Calculated properties

Formula; Space group; Theory; Volume [A^3/atom]
intermetallic ReNiOs; Ama2; DFT (r2SCAN); 13